First-principles data

Li3HfZr2Se6 in No. 162 / GGA-PBEsol / longitudinal sound velocity vl (polycrystalline): 4.259 km s⁻¹ / vt (polycrystal): 2.562 km s⁻¹ / elastic Debye temperature θD: 314.6 K
EuPd2Pt2Ag in Imm2 / GGA-PBEsol / longitudinal sound velocity vl (polycrystalline): 4.187 km s⁻¹ / vt (polycrystal): 2.163 km s⁻¹ / elastic Debye temperature θD: 277.4 K
MnCo2In in No. 225 / HSE (remark: doubtful) / longitudinal sound velocity vl (polycrystalline): 4.560 km s⁻¹ / vt (polycrystal): 2.644 km s⁻¹ / elastic Debye temperature θD: 350.6 K
NaSrBi in No. 216 / PET-MAD-S 1.6 (machine-learned potential) / longitudinal sound velocity vl (polycrystalline): 2.933 km s⁻¹ / vt (polycrystal): 1.702 km s⁻¹ / elastic Debye temperature θD: 165.9 K
MgZnCdGe3As6 in No. 1 / GGA-PBEsol / longitudinal sound velocity vl (polycrystalline): 4.344 km s⁻¹ / vt (polycrystal): 2.264 km s⁻¹ / elastic Debye temperature θD: 261.6 K
Sr6SnO8 in No. 225 / rigid-ion Morse (force field) / longitudinal sound velocity vl (polycrystalline): 5.103 km s⁻¹ / vt (polycrystal): 2.919 km s⁻¹ / elastic Debye temperature θD: 371.5 K
In3Al2P4N in No. 44 / GGA-PBEsol / longitudinal sound velocity vl (polycrystalline): 5.652 km s⁻¹ / vt (polycrystal): 3.016 km s⁻¹ / elastic Debye temperature θD: 364.9 K
YMgAl4 in No. 216 / MACE-MPA-0 (machine-learned potential) / longitudinal sound velocity vl (polycrystalline): 6.040 km s⁻¹ / vt (polycrystal): 3.184 km s⁻¹ / elastic Debye temperature θD: 393.4 K
IrRh7 in No. 225 / GFN1-xTB (tight binding) / longitudinal sound velocity vl (polycrystalline): 4.916 km s⁻¹ / vt (polycrystal): 2.636 km s⁻¹ / elastic Debye temperature θD: 361.1 K
pyrite-type silicon dioxide / PET-OMAD-S (machine-learned potential) / longitudinal sound velocity vl (polycrystalline): 11.78 km s⁻¹ / vt (polycrystal): 7.007 km s⁻¹ / elastic Debye temperature θD: 1187 K [measured: SiO2 (amorphous): transverse speed of sound = 3700 m/s, Debye temperature = 495 K (from elastic constants); SiO2 (amorphous, fused quartz): longitudinal speed of sound = 5968 m/s, or 5.968 km/s]
NiCuAl2 in No. 225 / PET-OMat-S (machine-learned potential) / longitudinal sound velocity vl (polycrystalline): 6.070 km s⁻¹ / vt (polycrystal): 3.103 km s⁻¹ / elastic Debye temperature θD: 445.7 K
Y3AlN in No. 221 / PET-OMAD-S (machine-learned potential) / longitudinal sound velocity vl (polycrystalline): 6.100 km s⁻¹ / vt (polycrystal): 3.767 km s⁻¹ / elastic Debye temperature θD: 447.3 K
Ti6Rh2Mn3Co in No. 107 / GGA-PBEsol / longitudinal sound velocity vl (polycrystalline): 6.521 km s⁻¹ / vt (polycrystal): 3.365 km s⁻¹ / elastic Debye temperature θD: 474.7 K
Mg3Y in No. 221 / PET-OMAD-S (machine-learned potential) / longitudinal sound velocity vl (polycrystalline): 4.948 km s⁻¹ / vt (polycrystal): 2.837 km s⁻¹ / elastic Debye temperature θD: 321.0 K
TiCu2Ga in No. 123 / GGA-PBEsol / longitudinal sound velocity vl (polycrystalline): 5.212 km s⁻¹ / vt (polycrystal): 2.523 km s⁻¹ / elastic Debye temperature θD: 355.1 K
Ti4CuAgAl6 in C2/m / GGA-PBEsol / longitudinal sound velocity vl (polycrystalline): 6.781 km s⁻¹ / vt (polycrystal): 3.905 km s⁻¹ / elastic Debye temperature θD: 519.7 K
Hf6Al3C2N in No. 12 / GGA-PBEsol / longitudinal sound velocity vl (polycrystalline): 5.011 km s⁻¹ / vt (polycrystal): 2.891 km s⁻¹ / elastic Debye temperature θD: 379.6 K
W2VC3 in No. 8 / GGA-PBEsol / longitudinal sound velocity vl (polycrystalline): 7.304 km s⁻¹ / vt (polycrystal): 4.273 km s⁻¹ / elastic Debye temperature θD: 657.2 K
Ca2Ga3 in Immm / GGA-PBEsol / longitudinal sound velocity vl (polycrystalline): 4.463 km s⁻¹ / vt (polycrystal): 2.567 km s⁻¹ / elastic Debye temperature θD: 300.9 K
BaSr3Li3AgAs4 in No. 8 / GGA-PBEsol / longitudinal sound velocity vl (polycrystalline): 4.343 km s⁻¹ / vt (polycrystal): 2.662 km s⁻¹ / elastic Debye temperature θD: 303.1 K
RhSi2 in No. 225 / PET-OMAD-S (machine-learned potential) / longitudinal sound velocity vl (polycrystalline): 5.997 km s⁻¹ / vt (polycrystal): 2.452 km s⁻¹ / elastic Debye temperature θD: 335.9 K
HfTiMoZn in No. 216 / PET-OMat-S (machine-learned potential) / longitudinal sound velocity vl (polycrystalline): 4.380 km s⁻¹ / vt (polycrystal): 1.891 km s⁻¹ / elastic Debye temperature θD: 247.0 K
ZrPt7 in No. 225 / MACE-MPA-0 (machine-learned potential) / longitudinal sound velocity vl (polycrystalline): 4.160 km s⁻¹ / vt (polycrystal): 1.911 km s⁻¹ / elastic Debye temperature θD: 253.0 K
Y6In2GaP3 in C2/m / GGA-PBEsol / longitudinal sound velocity vl (polycrystalline): 4.668 km s⁻¹ / vt (polycrystal): 2.595 km s⁻¹ / elastic Debye temperature θD: 295.8 K
NaCl-type cadmium(II) selenide / GGA-PBEsol / longitudinal sound velocity vl (polycrystalline): 3.981 km s⁻¹ / vt (polycrystal): 2.064 km s⁻¹ / elastic Debye temperature θD: 244.1 K [measured: CdSe (P63mc): longitudinal speed of sound = 3.86 km/s (single crystal, 300 K, piezoelectrically active mode), Debye temperature = 180 K; CdSe (hexagonal, class 6mm, P63mc): transverse speed of sound = 1540 m/s, or 1.54 km/s (piezoelectrically stiffened shear mode v4D)]
In4LaY in F-43m / PET-OMAD-S (machine-learned potential) / longitudinal sound velocity vl (polycrystalline): 3.691 km s⁻¹ / vt (polycrystal): 2.044 km s⁻¹ / elastic Debye temperature θD: 230.9 K
Sr2AuBi in No. 225 / PET-OMAD-S (machine-learned potential) / longitudinal sound velocity vl (polycrystalline): 2.913 km s⁻¹ / vt (polycrystal): 1.650 km s⁻¹ / elastic Debye temperature θD: 175.5 K
Pd7Sn in No. 225 / MACE-MPA-0 (machine-learned potential) / longitudinal sound velocity vl (polycrystalline): 4.259 km s⁻¹ / vt (polycrystal): 1.978 km s⁻¹ / elastic Debye temperature θD: 262.8 K
ScAuIn in No. 216 / PET-OMAD-S (machine-learned potential) / longitudinal sound velocity vl (polycrystalline): 3.740 km s⁻¹ / vt (polycrystal): 1.714 km s⁻¹ / elastic Debye temperature θD: 204.0 K
NbCoCuAl in No. 216 / LDA / longitudinal sound velocity vl (polycrystalline): 6.031 km s⁻¹ / vt (polycrystal): 2.721 km s⁻¹ / elastic Debye temperature θD: 390.6 K
CuGa5O8 in No. 216 / MACE-MPA-0 (machine-learned potential) / longitudinal sound velocity vl (polycrystalline): 6.444 km s⁻¹ / vt (polycrystal): 3.342 km s⁻¹ / elastic Debye temperature θD: 504.6 K
BaPbSn2F8 in Imm2 / GGA-PBEsol / longitudinal sound velocity vl (polycrystalline): 3.406 km s⁻¹ / vt (polycrystal): 1.743 km s⁻¹ / elastic Debye temperature θD: 222.3 K